DFT-r2SCAN predicts that a (110) slab of intermetallic TaNbWMo in P4mm, tetragonal (11.3 Å film) has a density of states within about 0.2 eV of the Fermi energy of 0.779 states/eV per atom.